First-principles data

Pd2MgSc (space group No. 225) by DFT (r2SCAN) -> mean Bader basin volume (Sc) 10.5 Å³, mean Bader basin volume (Mg) 5.7 Å³, mean Bader basin volume (Pd) 25.6 Å³
NBrCl (space group No. 2) by r2SCAN+rVV10 -> mean Bader basin volume (N) 18.0 Å³, mean Bader basin volume (Br) 31.8 Å³, mean Bader basin volume (Cl) 27.9 Å³
BiOAt (space group P4/nmm) by r2SCAN+rVV10 -> mean Bader basin volume (Bi) 19.9 Å³, mean Bader basin volume (O) 12.8 Å³, mean Bader basin volume (At) 44.5 Å³
SrRhIn2Al2 (space group Pmma) by DFT (r2SCAN) -> mean Bader basin volume (Sr) 19.5 Å³, mean Bader basin volume (Rh) 30.5 Å³, mean Bader basin volume (In) 27.5 Å³, mean Bader basin volume (Al) 12.2 Å³
Zn3La4Ge (space group No. 123) by DFT (r2SCAN) -> mean Bader basin volume (La) 25.2 Å³, mean Bader basin volume (Zn) 27.8 Å³, mean Bader basin volume (Ge) 28.7 Å³
ScTm2Tl3S6 (space group No. 12) by DFT (r2SCAN) -> mean Bader basin volume (Tl) 28.9 Å³, mean Bader basin volume (Tm) 14.4 Å³, mean Bader basin volume (Sc) 10.4 Å³, mean Bader basin volume (S) 28.4 Å³
Zn2Pt9Mn (space group No. 123) by DFT (r2SCAN) -> mean Bader basin volume (Mn) 9.5 Å³, mean Bader basin volume (Pt) 16.5 Å³, mean Bader basin volume (Zn) 9.7 Å³
KHC5O4S2 (space group P21/c) by r2SCAN+rVV10 -> mean Bader basin volume (K) 19.6 Å³, mean Bader basin volume (H) 1.2 Å³, mean Bader basin volume (C) 7.6 Å³, mean Bader basin volume (O) 16.9 Å³, mean Bader basin volume (S) 24.1 Å³
FeTiF6 (space group C2) by r2SCAN+U -> mean Bader basin volume (Fe) 9.7 Å³, mean Bader basin volume (Ti) 6.5 Å³, mean Bader basin volume (F) 14.2 Å³
Li12Cs2Te7 (space group No. 147) by r2SCAN+rVV10 -> mean Bader basin volume (Cs) 36.0 Å³, mean Bader basin volume (Li) 4.2 Å³, mean Bader basin volume (Te) 57.4 Å³
Sn15Ca4Sr (space group No. 123) by DFT (r2SCAN) -> mean Bader basin volume (Sr) 18.6 Å³, mean Bader basin volume (Ca) 14.4 Å³, mean Bader basin volume (Sn) 30.8 Å³
K2ReH9 (space group P-62m) by DFT (r2SCAN) -> mean Bader basin volume (K) 21.8 Å³, mean Bader basin volume (Re) 13.4 Å³, mean Bader basin volume (H) 9.6 Å³
Li2Ni3RhO8 (space group C2/m) by r2SCAN+U -> mean Bader basin volume (Li) 3.2 Å³, mean Bader basin volume (Ni) 7.3 Å³, mean Bader basin volume (Rh) 11.1 Å³, mean Bader basin volume (O) 12.2 Å³
V2Ba3S7 (space group No. 173) by r2SCAN+rVV10 -> mean Bader basin volume (Ba) 26.8 Å³, mean Bader basin volume (V) 9.7 Å³, mean Bader basin volume (S) 31.1 Å³
Cu4Au3Al (space group Immm) by DFT (r2SCAN) -> mean Bader basin volume (Cu) 11.5 Å³, mean Bader basin volume (Au) 20.0 Å³, mean Bader basin volume (Al) 6.8 Å³
AsTe (space group No. 225) by r2SCAN+rVV10 -> mean Bader basin volume (As) 22.5 Å³, mean Bader basin volume (Te) 28.2 Å³